Relaxed structures from a DFT study of interstitial Cr at the coherent twin boundary on (111) in Ge (Fd-3m)

They can include metastable forms, forms that only their symmetry keeps from distorting, and reference structures, such as a clean host or a free molecule. Many lattices were held, and may come from another functional. Learned potentials proposed many of the starting structures, and made any amorphous part.

A periodic cell with the fault and a point defect at one site (1 Cr and 240 Ge atoms, charge +1, net moment 5 μB), relaxed in r2SCAN:
241
Lattice="12.0491 -6.9566 0 0 13.9131 0 0 0 32.8123" pbc="T T T"
Ge 12.046 -6.956 2.435
Ge 6.021 -3.477 2.433
Ge 10.037 -3.477 2.434
Ge 4.014 0.002 2.434
Ge 8.029 0.001 2.427
Ge 12.046 0.001 2.433
Ge 2.006 3.48 2.434
Ge 6.022 3.479 2.433
Ge 10.038 3.478 2.434
Ge 4.013 6.957 2.428
Ge 8.029 6.958 2.434
Ge 2.005 10.434 2.434
Ge 8.03 -4.636 3.25
Ge 12.047 -4.635 3.248
Ge 2.007 -1.159 3.247
Ge 6.024 -1.157 3.246
Ge 10.036 -1.157 3.246
Ge 4.015 2.321 3.25
Ge 8.03 2.318 3.246
Ge 12.047 2.32 3.25
Ge 2.007 5.8 3.246
Ge 6.02 5.799 3.246
Ge 10.037 5.797 3.247
Ge 4.014 9.274 3.246
Ge 8.028 -4.635 5.705
Ge 12.047 -4.636 5.704
Ge 2.007 -1.158 5.703
Ge 6.029 -1.156 5.7
Ge 10.033 -1.153 5.7
Ge 4.018 2.322 5.705
Ge 8.029 2.313 5.7
Ge 12.047 2.317 5.705
Ge 2.011 5.803 5.701
Ge 6.016 5.801 5.701
Ge 10.039 5.799 5.703
Ge 4.015 9.269 5.7
Ge 10.039 -5.795 6.518
Ge 4.021 -2.321 6.504
Ge 8.033 -2.317 6.529
Ge 12.047 -2.309 6.505
Ge 2.008 1.162 6.518
Ge 6.023 1.16 6.529
Ge 10.039 1.163 6.529
Ge 4.013 4.64 6.529
Ge 8.025 4.636 6.504
Ge 2.007 8.119 6.529
Ge 6.024 8.117 6.529
Ge -0.001 11.596 6.518
Ge 10.015 -5.779 8.994
Ge 4.097 -2.363 8.978
Ge 8.039 -2.317 9.007
Ge 2.035 1.176 8.994
Ge 6.022 1.157 9.007
Ge 10.039 1.166 9.007
Ge 4.012 4.639 9.007
Ge 7.955 4.594 8.978
Ge 0.001 4.73 8.978
Ge 2.01 8.123 9.007
Ge 6.028 8.113 9.007
Ge 0.001 11.568 8.995
Ge 2.108 -1.215 9.805
Ge 6.045 -1.151 9.849
Ge 10.025 -1.144 9.848
Ge 8.028 2.299 9.849
Ge 0 2.433 9.805
Ge 9.942 5.742 9.805
Ge 2.024 5.813 9.848
Ge 6.004 5.805 9.849
Ge -0.001 9.262 9.849
Ge 4.02 9.255 9.848
Ge 8.018 -4.629 9.85
Ge 4.03 2.328 9.85
Cr -0.001 0 10.645
Ge 8.028 -4.632 12.302
Ge 2.038 -1.174 12.319
Ge 6.031 -1.16 12.303
Ge 10.043 -1.154 12.303
Ge 4.026 2.324 12.302
Ge 8.032 2.318 12.303
Ge 0.003 2.351 12.319
Ge 2.011 5.803 12.303
Ge 6.023 5.797 12.303
Ge 10.017 5.783 12.319
Ge 0.002 9.268 12.302
Ge 4.022 9.274 12.303
Ge 6.022 -3.476 13.126
Ge 10.027 -3.47 13.127
Ge 4.032 0.011 13.127
Ge 8.034 0.001 13.126
Ge 2.026 3.486 13.127
Ge 6.03 3.481 13.126
Ge 10.045 3.462 13.127
Ge 0.002 6.953 13.126
Ge 4.018 6.957 13.126
Ge 8.021 6.968 13.127
Ge 2.008 10.418 13.127
Ge 0.002 0.001 13.231
Ge 6.028 -3.478 15.583
Ge 10.044 -3.471 15.585
Ge 4.026 -0.002 15.586
Ge 8.036 0 15.584
Ge 2.012 3.485 15.585
Ge 6.028 3.478 15.584
Ge 10.039 3.474 15.585
Ge 0.003 6.957 15.583
Ge 4.02 6.957 15.584
Ge 8.03 6.954 15.586
Ge 2.017 10.431 15.585
Ge 0.003 0 15.675
Ge 10.023 -5.785 16.414
Ge 4.021 -2.32 16.403
Ge 8.033 -2.318 16.404
Ge 2.031 1.171 16.414
Ge 6.03 1.161 16.404
Ge 10.043 1.156 16.404
Ge 0.003 4.639 16.404
Ge 4.022 4.639 16.404
Ge 8.034 4.636 16.404
Ge 2.011 8.112 16.404
Ge 6.024 8.117 16.404
Ge 0.003 11.57 16.414
Ge 10.04 -5.796 18.871
Ge 4.02 -2.32 18.861
Ge 8.035 -2.319 18.861
Ge 2.015 1.161 18.871
Ge 6.029 1.159 18.861
Ge 10.044 1.158 18.861
Ge 0.003 4.638 18.861
Ge 4.02 4.638 18.861
Ge 8.035 4.637 18.861
Ge 2.012 8.114 18.861
Ge 6.027 8.115 18.862
Ge 0.003 11.589 18.871
Ge 8.031 -4.636 19.681
Ge 2.012 -1.162 19.678
Ge 6.027 -1.16 19.677
Ge 10.043 -1.161 19.677
Ge 0.002 2.319 19.678
Ge 4.023 2.32 19.681
Ge 8.036 2.317 19.677
Ge 2.011 5.795 19.677
Ge 6.027 5.797 19.677
Ge 10.042 5.795 19.678
Ge 0.003 9.269 19.681
Ge 4.018 9.274 19.677
Ge 8.034 -4.638 22.134
Ge 2.011 -1.161 22.132
Ge 6.027 -1.16 22.131
Ge 10.043 -1.161 22.131
Ge 0.003 2.318 22.132
Ge 4.02 2.318 22.134
Ge 8.036 2.318 22.131
Ge 2.011 5.796 22.131
Ge 6.027 5.796 22.131
Ge 10.043 5.796 22.132
Ge 0.003 9.273 22.134
Ge 4.019 9.274 22.131
Ge 0.002 -0.002 22.949
Ge 6.025 -3.479 22.951
Ge 10.043 -3.48 22.951
Ge 4.019 -0.002 22.951
Ge 8.035 -0.002 22.95
Ge 2.01 3.477 22.95
Ge 6.028 3.477 22.951
Ge 10.043 3.476 22.95
Ge 0.002 6.954 22.951
Ge 4.018 6.955 22.95
Ge 8.034 6.955 22.951
Ge 2.01 10.433 22.951
Ge 6.024 -3.479 25.428
Ge 10.042 -3.479 25.428
Ge 0 -0.001 25.427
Ge 4.017 -0.001 25.428
Ge 8.033 -0.001 25.428
Ge 2.009 3.477 25.428
Ge 6.025 3.477 25.428
Ge 10.041 3.477 25.428
Ge 0 6.955 25.428
Ge 4.017 6.955 25.428
Ge 8.033 6.955 25.428
Ge 2.009 10.434 25.428
Ge 8.034 -4.639 26.246
Ge 2.009 -1.16 26.246
Ge 6.026 -1.16 26.247
Ge 10.042 -1.16 26.247
Ge 0.001 2.318 26.246
Ge 4.018 2.318 26.246
Ge 8.034 2.318 26.247
Ge 2.01 5.796 26.247
Ge 6.026 5.796 26.247
Ge 10.042 5.796 26.246
Ge 0.001 9.275 26.246
Ge 4.017 9.275 26.247
Ge 12.047 -4.639 28.701
Ge 6.023 -1.161 28.701
Ge 10.039 -1.161 28.701
Ge 4.014 2.317 28.7
Ge 8.031 2.317 28.701
Ge 12.047 2.318 28.7
Ge 2.006 5.795 28.701
Ge 6.022 5.795 28.701
Ge 10.039 5.795 28.701
Ge 4.014 9.274 28.701
Ge 8.031 9.273 28.7
Ge 2.006 12.752 28.701
Ge 8.032 -2.321 29.515
Ge 2.007 1.158 29.516
Ge 6.023 1.158 29.515
Ge 10.04 1.158 29.515
Ge -0.001 4.636 29.516
Ge 4.015 4.636 29.515
Ge 8.032 4.636 29.516
Ge 12.048 4.637 29.516
Ge 2.006 8.115 29.515
Ge 6.024 8.115 29.515
Ge 10.04 8.115 29.516
Ge 4.015 11.593 29.516
Ge 8.03 -2.32 31.972
Ge 12.046 -2.32 31.973
Ge 2.005 1.159 31.973
Ge 6.021 1.159 31.972
Ge 10.038 1.159 31.972
Ge 4.013 4.637 31.972
Ge 8.03 4.637 31.973
Ge 12.046 4.637 31.973
Ge 2.004 8.116 31.972
Ge 6.022 8.116 31.972
Ge 10.038 8.115 31.973
Ge 4.013 11.594 31.973
Ge 10.038 -3.479 32.788
Ge 4.014 0 32.789
Ge 8.03 0 32.784
Ge 12.047 0 32.788
Ge 2.006 3.478 32.789
Ge 6.022 3.478 32.788
Ge 10.039 3.478 32.788
Ge 4.014 6.957 32.784
Ge 8.03 6.956 32.788
Ge 12.047 6.956 32.789
Ge 2.006 10.435 32.788
Ge 6.022 10.434 32.788

A periodic cell with the fault and a point defect at one site (1 Cr and 240 Ge atoms, charge +1, net moment 5 μB), relaxed in r2SCAN:
241
Lattice="12.0491 -6.9566 0 0 13.9131 0 0 0 32.8123" pbc="T T T"
Ge 10.036 -3.477 2.44
Ge 4.017 -0.002 2.443
Ge 8.033 -0.001 2.443
Ge 12.048 0 2.444
Ge 2.008 3.479 2.443
Ge 6.028 3.48 2.44
Ge 10.04 3.476 2.443
Ge 4.017 6.956 2.444
Ge 8.031 6.956 2.443
Ge 12.047 6.954 2.443
Ge 2.008 10.429 2.44
Ge 6.024 10.433 2.443
Ge 8.032 -4.639 3.26
Ge 12.045 -4.636 3.25
Ge 6.026 -1.161 3.258
Ge 10.041 -1.159 3.26
Ge 4.02 2.32 3.251
Ge 8.033 2.318 3.26
Ge 2.008 5.798 3.259
Ge 6.025 5.797 3.26
Ge 10.039 5.795 3.258
Ge 0 9.275 3.26
Ge 4.017 9.274 3.26
Ge 2.008 12.748 3.25
Ge 12.027 -4.628 5.705
Ge 6.027 -1.164 5.713
Ge 10.039 -1.16 5.715
Ge 4.037 2.329 5.706
Ge 8.034 2.317 5.715
Ge 2.008 5.798 5.713
Ge 6.025 5.797 5.715
Ge 10.037 5.793 5.713
Ge -0.001 9.27 5.716
Ge 4.017 9.271 5.716
Ge 8.03 9.274 5.715
Ge 2.008 12.726 5.705
Ge 2.008 1.157 6.442
Ge 4.023 -2.324 6.537
Ge 8.034 -2.322 6.538
Ge 6.031 1.153 6.537
Ge 10.041 1.158 6.539
Ge 0.001 4.643 6.537
Ge 4.016 4.643 6.538
Ge 8.031 4.635 6.538
Ge 12.043 4.632 6.538
Ge 2.009 8.116 6.539
Ge 6.025 8.114 6.539
Ge 10.035 8.11 6.537
Ge 2.008 1.157 8.908
Ge 4.031 -2.328 9.016
Ge 8.035 -2.322 9.016
Ge 6.038 1.148 9.016
Ge 10.041 1.158 9.017
Ge 8.03 4.635 9.016
Ge 12.034 4.628 9.017
Ge 0.001 4.652 9.016
Ge 4.015 4.652 9.016
Ge 2.009 8.117 9.017
Ge 6.025 8.114 9.017
Ge 10.027 8.105 9.016
Ge 12.022 -4.625 9.83
Ge 6.029 -1.165 9.844
Ge 10.036 -1.159 9.843
Ge 4.041 2.331 9.83
Ge 8.036 2.319 9.843
Ge 2.007 5.801 9.845
Ge 6.027 5.797 9.843
Ge 10.034 5.791 9.844
Ge -0.001 9.268 9.844
Ge 4.016 9.268 9.844
Ge 8.028 9.276 9.843
Ge 2.007 12.722 9.83
Cr 2.012 1.166 11.495
Ge 11.951 -4.581 12.345
Ge 6.037 -1.166 12.297
Ge 10.037 -1.138 12.298
Ge 8.055 2.313 12.297
Ge 12.034 2.303 12.298
Ge 4.116 2.376 12.346
Ge 2.01 5.81 12.297
Ge 6.031 5.819 12.297
Ge 10.031 5.79 12.296
Ge 4.032 9.261 12.298
Ge 8.012 9.269 12.298
Ge 2.009 12.643 12.345
Ge 4.041 -0.014 13.149
Ge 8.029 0.004 13.135
Ge 12.048 -0.007 13.136
Ge 2.007 3.505 13.149
Ge 10.047 3.478 13.135
Ge 12.025 6.943 13.148
Ge 4.019 6.951 13.135
Ge 8.037 6.961 13.135
Ge 6.018 10.436 13.135
Ge 9.96 -3.432 13.165
Ge 6.105 3.524 13.164
Ge 2.008 10.343 13.164
Ge 6.027 -3.478 15.593
Ge 10.038 -3.474 15.618
Ge 0.002 0.002 15.606
Ge 4.016 0.002 15.607
Ge 8.036 0.002 15.592
Ge 2.01 3.477 15.607
Ge 6.03 3.482 15.618
Ge 10.042 3.478 15.592
Ge 0 6.959 15.593
Ge 4.019 6.959 15.593
Ge 8.032 6.959 15.592
Ge 2.01 10.431 15.618
Ge 4.021 -2.32 16.417
Ge 8.026 -2.313 16.421
Ge 2.008 1.16 16.419
Ge 6.029 1.158 16.416
Ge 10.042 1.16 16.413
Ge 0.001 4.643 16.417
Ge 4.017 4.643 16.416
Ge 8.041 4.643 16.42
Ge 12.045 4.636 16.416
Ge 2.009 8.108 16.421
Ge 6.025 8.117 16.413
Ge 10.037 8.114 16.416
Ge 10.042 -5.795 18.874
Ge 4.019 -2.317 18.874
Ge 8.033 -2.315 18.877
Ge 2.01 1.162 18.876
Ge 6.027 1.161 18.874
Ge 10.043 1.162 18.871
Ge 0.002 4.641 18.874
Ge 4.018 4.641 18.874
Ge 8.036 4.641 18.876
Ge 2.01 8.116 18.877
Ge 6.026 8.119 18.871
Ge 0.001 11.596 18.874
Ge 8.033 -4.636 19.688
Ge 2.009 -1.159 19.688
Ge 6.025 -1.157 19.691
Ge 10.042 -1.157 19.688
Ge 0 2.321 19.688
Ge 4.019 2.321 19.688
Ge 8.035 2.321 19.688
Ge 2.01 5.798 19.692
Ge 6.026 5.8 19.688
Ge 10.043 5.8 19.691
Ge 0.001 9.277 19.689
Ge 4.018 9.277 19.689
Ge 8.035 -4.635 22.143
Ge 2.01 -1.157 22.142
Ge 6.026 -1.157 22.145
Ge 10.043 -1.157 22.143
Ge 0.002 2.321 22.142
Ge 4.018 2.321 22.142
Ge 8.035 2.321 22.142
Ge 2.01 5.799 22.145
Ge 6.026 5.8 22.142
Ge 10.043 5.8 22.145
Ge 0.001 9.278 22.143
Ge 4.018 9.278 22.143
Ge 6.026 -3.477 22.962
Ge 10.042 -3.476 22.961
Ge 0.001 0.002 22.961
Ge 4.017 0.002 22.962
Ge 8.034 0.002 22.962
Ge 2.01 3.48 22.962
Ge 6.026 3.48 22.961
Ge 10.041 3.48 22.962
Ge 0.001 6.959 22.962
Ge 4.018 6.959 22.962
Ge 8.033 6.959 22.962
Ge 2.009 10.437 22.961
Ge 6.024 -3.477 25.439
Ge 10.041 -3.477 25.438
Ge 0 0.002 25.438
Ge 4.016 0.001 25.439
Ge 8.033 0.001 25.439
Ge 2.008 3.479 25.439
Ge 6.025 3.48 25.438
Ge 10.041 3.479 25.439
Ge 0 6.957 25.439
Ge 4.017 6.958 25.439
Ge 8.033 6.958 25.439
Ge 2.008 10.436 25.439
Ge 8.034 -4.636 26.257
Ge 2.009 -1.158 26.257
Ge 6.025 -1.157 26.257
Ge 10.041 -1.158 26.258
Ge 0.001 2.321 26.257
Ge 4.017 2.321 26.257
Ge 8.033 2.32 26.257
Ge 2.009 5.799 26.257
Ge 6.026 5.799 26.257
Ge 10.042 5.799 26.257
Ge 0.001 9.277 26.258
Ge 4.017 9.277 26.258
Ge 8.031 -4.637 28.712
Ge 12.048 -4.637 28.712
Ge 2.007 -1.159 28.712
Ge 6.023 -1.159 28.711
Ge 10.039 -1.159 28.712
Ge 4.015 2.319 28.711
Ge 8.031 2.319 28.712
Ge 12.048 2.319 28.712
Ge 2.007 5.797 28.711
Ge 6.024 5.798 28.712
Ge 10.04 5.798 28.711
Ge 4.015 9.275 28.712
Ge 10.04 -5.796 29.526
Ge 4.015 -2.318 29.526
Ge 8.031 -2.317 29.526
Ge 2.008 1.16 29.526
Ge 6.024 1.16 29.526
Ge 10.04 1.16 29.526
Ge -0.001 4.639 29.526
Ge 4.016 4.638 29.526
Ge 8.033 4.639 29.525
Ge 2.007 8.116 29.526
Ge 6.024 8.117 29.526
Ge -0.001 11.595 29.526
Ge 10.039 -5.797 31.983
Ge 8.03 -2.318 31.982
Ge 12.047 -2.319 31.983
Ge 2.007 1.159 31.983
Ge 6.023 1.159 31.983
Ge 10.039 1.159 31.983
Ge 4.015 4.638 31.983
Ge 8.032 4.639 31.982
Ge 12.047 4.637 31.983
Ge 2.007 8.114 31.982
Ge 6.023 8.116 31.983
Ge 4.015 11.594 31.983
Ge 6.024 -3.478 32.798
Ge 10.039 -3.477 32.796
Ge -0.001 0 32.798
Ge 4.016 0 32.798
Ge 8.032 0.001 32.798
Ge 2.007 3.479 32.798
Ge 6.025 3.479 32.796
Ge 10.04 3.479 32.798
Ge -0.001 6.957 32.799
Ge 4.016 6.957 32.799
Ge 8.032 6.957 32.798
Ge 2.007 10.434 32.796

A periodic cell with the fault and a point defect at one site (1 Cr and 240 Ge atoms, charge +1, net moment 5 μB), relaxed in r2SCAN:
241
Lattice="12.0491 -6.9566 0 0 13.9131 0 0 0 32.8123" pbc="T T T"
Ge 12.044 -6.953 2.44
Ge 6.02 -3.477 2.44
Ge 10.037 -3.475 2.439
Ge 4.012 0.003 2.442
Ge 8.029 0.003 2.44
Ge 12.045 0.003 2.434
Ge 2.003 3.482 2.44
Ge 6.021 3.482 2.439
Ge 10.036 3.481 2.439
Ge 4.012 6.96 2.439
Ge 8.028 6.96 2.434
Ge 2.003 10.437 2.44
Ge 8.03 -4.637 3.252
Ge 12.045 -4.634 3.256
Ge 2.003 -1.157 3.254
Ge 6.022 -1.157 3.254
Ge 10.04 -1.155 3.252
Ge 4.013 2.324 3.254
Ge 8.029 2.323 3.256
Ge 12.045 2.32 3.252
Ge 2.003 5.802 3.252
Ge 6.022 5.802 3.252
Ge 10.035 5.801 3.252
Ge 4.012 9.279 3.256
Ge 12.042 -4.633 5.712
Ge 2.003 -1.157 5.71
Ge 6.02 -1.157 5.71
Ge 10.043 -1.154 5.706
Ge 4.012 2.322 5.71
Ge 8.031 2.323 5.712
Ge 12.043 2.314 5.707
Ge 1.998 5.805 5.706
Ge 6.026 5.805 5.706
Ge 10.029 5.802 5.706
Ge 4.012 9.275 5.712
Ge 8.03 9.271 5.706
Ge 10.038 -5.795 6.536
Ge 4.012 -2.316 6.525
Ge 8.036 -2.319 6.51
Ge 12.047 -2.316 6.536
Ge 2.004 1.163 6.524
Ge 6.021 1.163 6.524
Ge 10.036 1.161 6.535
Ge 4.013 4.649 6.51
Ge 8.027 4.641 6.535
Ge 12.039 4.637 6.511
Ge 2.004 8.121 6.535
Ge 6.022 8.121 6.535
Ge 8.111 -2.361 8.984
Ge 1.979 1.179 9.001
Ge 6.047 1.177 9.001
Ge 10.035 1.159 9.013
Ge 0.003 4.641 9.013
Ge 8.025 4.641 9.013
Ge 11.97 4.596 8.985
Ge 4.014 4.733 8.984
Ge 2.002 8.124 9.013
Ge 6.024 8.125 9.013
Ge 10.039 8.114 9.013
Ge 4.014 11.568 9.001
Ge 6.122 -1.216 9.81
Ge 4.01 2.437 9.811
Ge 1.908 12.702 9.812
Ge 12.03 -4.627 9.856
Ge 10.059 -1.149 9.855
Ge 8.041 2.329 9.856
Ge 12.041 2.301 9.855
Ge 1.989 5.814 9.855
Ge 6.038 5.815 9.854
Ge 10.017 5.806 9.855
Ge 4.012 9.263 9.856
Ge 8.033 9.257 9.855
Cr 4.022 0.005 10.648
Ge 8.033 -4.637 12.31
Ge 12.038 -4.631 12.309
Ge 6.049 -1.172 12.325
Ge 10.042 -1.158 12.31
Ge 8.036 2.326 12.308
Ge 12.043 2.32 12.31
Ge 4.013 2.352 12.325
Ge 2.005 5.804 12.31
Ge 6.022 5.805 12.309
Ge 10.034 5.798 12.309
Ge 4.013 9.271 12.309
Ge 1.979 12.743 12.325
Ge 12.031 -6.943 13.133
Ge 10.034 -3.473 13.133
Ge 8.043 0.013 13.134
Ge 12.046 0.003 13.132
Ge 1.988 3.488 13.133
Ge 6.036 3.488 13.133
Ge 10.04 3.483 13.133
Ge 4.013 6.955 13.132
Ge 8.029 6.959 13.132
Ge 2.006 10.421 13.133
Ge 6.018 10.42 13.133
Ge 4.013 0.002 13.236
Ge 6.026 -3.48 15.592
Ge 10.038 -3.476 15.591
Ge 8.035 0 15.592
Ge 12.046 0.002 15.59
Ge 2.004 3.487 15.592
Ge 6.022 3.487 15.591
Ge 10.037 3.48 15.59
Ge 4.013 6.959 15.59
Ge 8.029 6.959 15.59
Ge 12.039 6.956 15.592
Ge 2 10.433 15.592
Ge 4.013 0.002 15.681
Ge 10.034 -5.794 16.41
Ge 8.03 -2.318 16.41
Ge 12.042 -2.315 16.411
Ge 1.983 1.173 16.421
Ge 6.041 1.173 16.421
Ge 10.04 1.163 16.41
Ge 4.012 4.642 16.41
Ge 8.031 4.641 16.41
Ge 12.043 4.638 16.41
Ge 2.004 8.115 16.41
Ge 6.021 8.115 16.41
Ge 4.012 11.573 16.421
Ge 10.036 -5.795 18.868
Ge 8.03 -2.317 18.868
Ge 12.045 -2.316 18.868
Ge 2.001 1.164 18.878
Ge 6.024 1.164 18.878
Ge 10.038 1.162 18.868
Ge 4.012 4.641 18.867
Ge 8.029 4.64 18.868
Ge 12.044 4.639 18.868
Ge 2.004 8.117 18.868
Ge 6.021 8.117 18.868
Ge 4.012 11.592 18.878
Ge 12.04 -4.634 19.687
Ge 6.022 -1.159 19.685
Ge 10.036 -1.157 19.683
Ge 4.012 2.322 19.684
Ge 8.032 2.323 19.688
Ge 12.045 2.32 19.683
Ge 2.003 5.798 19.683
Ge 6.02 5.798 19.683
Ge 10.036 5.799 19.683
Ge 4.012 9.272 19.687
Ge 8.027 9.277 19.684
Ge 2.002 12.754 19.685
Ge 8.028 -4.635 22.138
Ge 12.043 -4.634 22.141
Ge 2.003 -1.157 22.139
Ge 6.02 -1.157 22.139
Ge 10.036 -1.157 22.138
Ge 4.012 2.322 22.139
Ge 8.03 2.322 22.141
Ge 12.045 2.322 22.138
Ge 2.004 5.8 22.138
Ge 6.02 5.8 22.138
Ge 10.036 5.8 22.138
Ge 4.012 9.277 22.141
Ge 12.043 -6.954 22.957
Ge 6.019 -3.476 22.957
Ge 10.034 -3.475 22.958
Ge 4.011 0.002 22.957
Ge 8.028 0.002 22.958
Ge 12.044 0.002 22.956
Ge 2.002 3.481 22.957
Ge 6.019 3.481 22.957
Ge 10.037 3.481 22.958
Ge 4.011 6.957 22.958
Ge 8.027 6.959 22.957
Ge 2.003 10.437 22.958
Ge 12.043 -6.954 25.434
Ge 6.019 -3.476 25.434
Ge 10.035 -3.476 25.435
Ge 4.011 0.002 25.435
Ge 8.027 0.002 25.435
Ge 12.044 0.003 25.434
Ge 2.003 3.481 25.435
Ge 6.019 3.481 25.434
Ge 10.036 3.481 25.435
Ge 4.011 6.959 25.435
Ge 8.027 6.959 25.434
Ge 2.002 10.437 25.435
Ge 8.028 -4.635 26.253
Ge 12.045 -4.635 26.253
Ge 2.004 -1.156 26.253
Ge 6.02 -1.156 26.253
Ge 10.036 -1.156 26.253
Ge 4.012 2.322 26.253
Ge 8.028 2.322 26.253
Ge 12.045 2.322 26.253
Ge 2.004 5.8 26.253
Ge 6.02 5.8 26.253
Ge 10.036 5.8 26.253
Ge 4.012 9.278 26.253
Ge 8.027 -4.635 28.708
Ge 12.043 -4.635 28.707
Ge 2.002 -1.157 28.708
Ge 6.019 -1.157 28.708
Ge 10.035 -1.157 28.708
Ge 4.01 2.321 28.708
Ge 8.026 2.321 28.707
Ge 12.043 2.322 28.708
Ge 2.002 5.8 28.707
Ge 6.019 5.8 28.707
Ge 10.035 5.8 28.708
Ge 4.01 9.278 28.707
Ge 10.036 -5.794 29.521
Ge 4.011 -2.316 29.522
Ge 8.028 -2.316 29.522
Ge 12.044 -2.316 29.521
Ge 2.003 1.162 29.522
Ge 6.019 1.162 29.523
Ge 10.035 1.163 29.521
Ge 4.011 4.641 29.522
Ge 8.028 4.64 29.521
Ge 12.044 4.641 29.522
Ge 2.004 8.119 29.521
Ge 6.019 8.119 29.521
Ge 10.036 -5.794 31.978
Ge 4.011 -2.316 31.98
Ge 8.027 -2.316 31.98
Ge 12.044 -2.316 31.978
Ge 2.003 1.162 31.98
Ge 6.019 1.162 31.98
Ge 10.035 1.163 31.978
Ge 4.011 4.641 31.979
Ge 8.027 4.64 31.978
Ge 12.044 4.641 31.979
Ge 2.003 8.119 31.978
Ge 6.019 8.119 31.978
Ge 12.045 -6.953 32.794
Ge 6.02 -3.475 32.795
Ge 10.037 -3.475 32.794
Ge 4.012 0.003 32.796
Ge 8.028 0.003 32.795
Ge 12.045 0.004 32.79
Ge 2.004 3.482 32.794
Ge 6.02 3.482 32.794
Ge 10.036 3.482 32.794
Ge 4.012 6.96 32.794
Ge 8.028 6.96 32.791
Ge 2.004 10.438 32.795
